Computed values

Within the RPA on a reaction (on r2SCAN's orbitals, with some energies from r2SCAN), NbGeAs [P4/nmm, #129] (reaction: uptake_N2) (remark: from its rivals) is found to have an energy released by reactive uptake of N2 in the random-phase approximation of 1.91 eV per molecule.